Simulation summary

Crystal	Symmetry	Functional	Remark	Electron band mass [mₑ]	measured
ScGaAl2N4	Pm	LDA	-	0.28	-
Hf3S5Se	Cm	r2SCAN+D3(BJ)	doubtful	0.60	-
Ag3TeF	R3	r2SCAN	-	0.49	-
SrSF	C2/m	LDA	-	1.85	-
InSiS3	C2/m	SG4	-	0.50	-
Ca3Nb2O8	C2/m	r2SCAN	-	0.66	-
ordered CdS0.25Se0.25Te0.5	R3m	r2SCAN	-	0.10	-
ScAgSe2	I-42d	PBEsol	-	0.95	-
Sr3Sc4O9	R-3	r2SCAN+rVV10	-	0.79	-
Pb7MgSSe7	P3m1	r2SCAN	-	0.64	-
Zn2Hg2BeSe5	I-4m2	r2SCAN	-	0.09	-
RbMg4P2Bi	R-3m	SOGGA	-	0.11	-
CuAgIn2Se2Te2	P1	HISS	-	0.11	-
Au2CaF8	C2/m	r2SCAN+rVV10	doubtful	1.79	-
BiCaBO4	C2/m	LDA	-	0.67	-
AgBaPO4	I-4	PBEsol	-	0.56	-
ZnPb3STe2Se	Pm	r2SCAN+rVV10+SOC	-	0.18	-
Co4P4Se3S	R3	PBEsol	doubtful: two programs disagree under PBEsol	3.17	-
Be3Zn3TeSe5	Cm	HSE06	doubtful	0.35	-
Ca2NaSbO	P4/mmm	mBEEF	-	0.22	-
Cs2RbKS2	P-4m2	PBEsol	-	0.34	-
Li5PS	P4/mmm	r2SCAN+D3(BJ)-ATM	-	0.49	-
GaKTe2	I4/mcm	PBEsol	-	0.25	-
SnSr4Te5	R-3m	r2SCAN+rVV10	-	0.29	-
IrCsSe2	P-3m1	HSE06	-	0.41	-
HfS2Cl2	P-1	r2SCAN+D3(BJ)	doubtful	2.67	-
NbLaSr2O6	C2/m	vdW-DF-cx	doubtful	0.85	-
PbCd2O4	C2/m	PBEsol+U	doubtful: the gap is so narrow that the bands may be inverted	0.89	PbCd2O4 (amorphous): electron mass 0.3 m_e
Ag3NbS2Se2	Cmm2	PBEsol	doubtful	1.22	-
LiNbOsSn	F-43m	LDA	doubtful: the gap is so narrow that the bands may be inverted	0.35	-
PbAuNaTe2	P2/c	N12	-	0.30	-
TaScO4	I-4m2	vdW-DF-cx	-	0.47	-